Calculated properties

Crystal, Space group, Case, Theory, Remark, Total spin magnetic moment of the cell [μB], Maximum atom-resolved spin moment [μB]
pyrochlore Sn₂Nd₂O₇, -, "S incorporated on the O sublattice (next to 4 Nd), 1/28 substitution", OFR2, -, 24, 2.282
cubic Mg₂GeO₄, #227, "H incorporated on the O sublattice, 1/32 substitution", LDA, -, 0.999, 0.291
CaV2O5, Pmmn, "N substituting for O (next to 1 V), 1 in 20", r²SCAN, not the ground state, 7, 0.779
BSe, -, "neutral B vacancy in a sheet, 36-atom cell", HSEsol, doubtful, 0.000, 0.000
monoclinic ZrO₂, -, "Mn incorporated on the Zr sublattice, 1/8 substitution", PBEsol, -, 3, 2.504
hexagonal GaInO₃, #194, "Ir incorporated on the Ga sublattice, 1/6 substitution", r²SCAN+D3(BJ)-ATM, -, 2, 1.062
Zn3Al2Sn3N8, P-4, "neutral Sn vacancy (site 2 of 2), 32-atom cell", r²SCAN, doubtful, 4, 0.600
monoclinic SrB₂F₈, #12, "Si incorporated on the B sublattice, 1/8 substitution", PBEsol, -, 1, 0.153
tetragonal Ga₂InAs₂Sb, #119, "Mg incorporated on the Ga sublattice, 1/10 substitution", HSE06, doubtful, 0.250, 0.034
B2PSb, R3m, "neutral F interstitial, 32-atom cell", r²SCAN+D3(BJ), "doubtful: the moment doesn't fit the electron count, so bands are partly filled on this k-mesh", 0.778, 0.073
hexagonal SiO₂, #182, "Na incorporated on the Si sublattice, 1/12 substitution", SCAN+rVV10, -, 3, 0.642
tetragonal barium palladium phosphide (Ba₄PdP₂), #122, "Ir incorporated on the Pd sublattice, 1/4 substitution", DD-RSH-CAM, -, 1, 0.050